crystal, space group, method, remark, energy of mixing from Ti4Ir3 and Ti4Ru3 in the R-3 structure [meV/atom]
Ti4Ru2Ir, P-1, GAM, doubtful: it includes the strain energy of another functional's geometry, -34.24